clean Si(100)-p(2×2) surface with asymmetric dimers, surface Si atom (bonded to 3 Si, and to Cl of the adsorbate; 0.4 Å below the adsorbate-free surface's top heavy atom; one of 2 alike) beside intact adsorbed TaCl5, coverage 0.85 per nm² / HSE06 ΔSCF on r2SCAN+rVV10 geometries (remark: its lab check passed, but had no case like this; partly dissociated, with a bond stretched by over 18%; at best metastable, as a reacted form is lower) / BE(Si 2p3/2) relative to E_vac of the surface prior to adsorption (single-line experimental calibration) 105.16 eV / ΔBE(Si 2p3/2) vs. the substrate peak 0.87 eV
OH-terminated amorphous SiO₂ (4.1 OH nm⁻²), surface Si atom (bonded to 3 O, and to Si of the adsorbate; 1.5 Å below the adsorbate-free surface's top heavy atom) beside reacted SiF2 (inserted into a surface Si-O bond), coverage 0.69 per nm² / r2SCAN ΔSCF on r2SCAN+rVV10 geometries (remark: its lab check passed, but had no case like this; one small patch, and a learned potential made the glass; the surface is metastable, as it has a lower form; other products may be lower) / BE(Si 2p3/2) relative to E_vac of the surface prior to adsorption (single-line experimental calibration) 107.97 eV / ΔBE(Si 2p3/2) vs. the substrate peak -0.89 eV / Si 2p3/2 initial-state shift vs. the substrate line -0.73 eV / final-state component of the Si 2p3/2 CLS (referenced to the substrate line) -0.16 eV